Simulation summary

(11-20) FeNiSi₄ surface (R-3m, #166), 7.6 Å thick | DFT-LDA (remark: doubtful) | surface energy: 1.9 J/m²
(0001) β-Si₃N₄ surface, 4.4 Å thick | RPBE (remark: doubtful: it includes the strain energy of another functional's geometry) | surface energy: 2.6 J/m²; vs experiment: Si3N4 (phase not stated): mean surface energy = 1.8 J/m² (clean powder)
Co2HfSi2 (I4/mmm), (100) surface, 3.7 Å film | GGA-PBEsol | surface energy: 2.6 J/m²
(11-20) Ag₃In surface (P-6m2, #187), 7.7 Å thick | GGA-PBE | surface energy: 0.5 J/m²
(0 1 0) AgInS₂ surface (Pna2₁, #33), 8.2 Å thick | GGA-PBEsol | surface energy: 0.4 J/m²
(10-10) Co₃Cu₃Al₂ surface (R-3m, #166), 4.7 Å thick | EAM (force field) | surface energy: 1.6 J/m²
(10-10) hexagonal CdTe surface, 16.1 Å thick | GGA-PBE | surface energy: 0.2 J/m²
thortveitite (Sc₂Si₂O₇) (C2/m, #12), (1 1 0) slab, 15.2 Å thick | r²SCAN (remark: doubtful: it includes the strain energy of another functional's geometry) | surface energy: 1.0 J/m²
(0 0 1) CoPdGe₂ surface (P2₁, #4), 14.6 Å thick | DFT-LDA (remark: doubtful: it includes the strain energy of another functional's geometry) | surface energy: 1.1 J/m²
(11-20) InPb surface (R-3m, #166), 7.0 Å thick | RPBE (remark: doubtful: it includes the strain energy of another functional's geometry) | surface energy: 0.3 J/m²
(1 0 0) orthorhombic ZnGeN₂ surface, 8.2 Å thick | PET-OMAD-S (machine-learned potential) | surface energy: 1.7 J/m²
PdAu (P4/nmm), (100) surface, 7.2 Å film | GGA-PBE | surface energy: 1.3 J/m²
Mg2SSe (R-3m), (11-20) surface, 3.8 Å film | GGA-PBEsol | surface energy: 0.7 J/m²
(0001) AuAg₂ surface (P-3m1, #164), 21.7 Å thick | EAM (force field) | surface energy: 0.8 J/m²
(11-20) Hf₂Zr₂CN₃ surface (R3m, #160), 4.8 Å thick | GGA-PBEsol | surface energy: 3.3 J/m²
NbWCN (P3m1), (11-20) surface, 7.3 Å film | r²SCAN+SOC (remark: doubtful: it includes the strain energy of another functional's geometry) | surface energy: 3.5 J/m²
(11-20) Sc₂OSSe surface (P6₃mc, #186), 3.6 Å thick | SevenNet-0 (machine-learned potential) | surface energy: 0.6 J/m²
(0 1 0) VCrH surface (Cm, #8), 7.2 Å thick | DFT-LDA (remark: doubtful: it includes the strain energy of another functional's geometry) | surface energy: 3.0 J/m²
PtRu2GaAl2 (Cmmm), (100) surface, 6.4 Å film | GGA-PBEsol (remark: doubtful: it includes the strain energy of another functional's geometry) | surface energy: 2.3 J/m²
InGaSb2 (P3m1), (11-20) surface, 9.1 Å film | PBEsol+D3 (remark: doubtful: it includes the strain energy of another functional's geometry) | surface energy: 0.5 J/m²
(11-20) MgZnO₂ surface (R-3m, #166), 7.6 Å thick | GGA-PBE | surface energy: 1.7 J/m²
(11-20) CdAl₂HfO₆ surface (P-3m1, #164), 5.1 Å thick | MACE-MPA-0 (machine-learned potential) | surface energy: 0.8 J/m²
(1 0 0) In₂AlAs₃ surface (I-4m2, #119), 4.2 Å thick | PET-OMAD-S (machine-learned potential) | surface energy: 0.5 J/m²
Cd2SeTe (R3m), (11-20) surface, 8.9 Å film | MACE-MPA-0 (machine-learned potential) | surface energy: 0.2 J/m²